CsFeGeKTe₄ in I222, #23; HSE06; magnetic moment per atom 0.50 Bohr magnetons per atom
CuFeHf₂ in Fm3̄m, #225; AM05; magnetic moment per atom 0.07 Bohr magnetons per atom
Co₂PdPt in P4mm, #99; r2SCAN (remark: doubtful: it relaxed to a cell whose proportions differ from the given one's by over 8%); magnetic moment per atom 1.16 Bohr magnetons per atom
manganese disulphide in R3̄m, #166; LDA; magnetic moment per atom 0.95 Bohr magnetons per atom
Co₃Fe₂Mn in P4/mmm, #123; MS1; magnetic moment per atom 2.33 Bohr magnetons per atom
AgInMn₂Te₄ in I4̄2m, #121; PBEsol+SOC; magnetic moment per atom 0.00 Bohr magnetons per atom
PrCoCuB2 in F222; SCAN+rVV10; magnetic moment per atom 0.58 Bohr magnetons per atom
Ag₅AuTi₂ in Cmmm, #65; HSE06; magnetic moment per atom 0.40 Bohr magnetons per atom
Mn₃Nb₂Ti in P4/mmm, #123, uniaxial [100] strain of +1%; r²SCAN+rVV10; magnetic moment per atom 0.09 Bohr magnetons per atom
Co₂MgTa in P4/mmm, #123; WC; magnetic moment per atom 0.24 Bohr magnetons per atom
FeCo3Al2 in P4/mmm; PBEsol; magnetic moment per atom 0.85 Bohr magnetons per atom
Co₃Pt in Pm3̄m, #221; r2SCAN; magnetic moment per atom 1.58 Bohr magnetons per atom